Simulation summary

According to r2SCAN+U+rVV10, NaCaVCl6 (space group #163) has a highest nuclear quadrupole resonance frequency of chlorine of 9.19 MHz.